## dissociative electron attachment to gas-phase SeOBr₂ yielding Br⁻ and SeOBr
r2SCAN-D4//ωB97X-D3(BJ) results
remark: not checked against measurements
thermochemical threshold energy at 0 K: -1.53 eV

## dissociative electron attachment to gas-phase TiCl₂I yielding TiClI⁻ + Cl
CCSD(T)//ωB97X-D3(BJ) results
remark: not checked against measurements; a ground state's spin is unsure
thermochemical threshold energy at 0 K: 3.16 eV